Crystal; Functional; Remark; Result
metathesis reaction MoBr4 + BCl3 → MoBr3Cl + BBrCl2 in the gas phase; PBE0-D3(BJ)//ωB97X-D3(BJ); not checked against measurements; heat of reaction ΔH at 298 K 19.0 kJ/mol
gas-phase reaction PtF6 + PH3 → Pt(PH2)F5 + HF; ωB97M-V//ωB97X-D3(BJ); "this method missed its lab check on transition metals' reaction enthalpies; a species has a lower, rearranged form; strong spin-orbit coupling is left out; a species is a high-lying triplet, not what would really form"; "heat of reaction ΔH at 298 K -244.3 kJ/mol; Gibbs free energy of the products relative to the reactants at 100 °C and 1 bar -254.6 kJ/mol; Gibbs free energy of the products relative to the reactants at 200 °C and 1 bar -257.3 kJ/mol; Gibbs free energy of the products relative to the reactants at 300 °C and 1 bar -260.2 kJ/mol; Gibbs free energy of the products relative to the reactants at 400 °C and 1 bar -263.3 kJ/mol"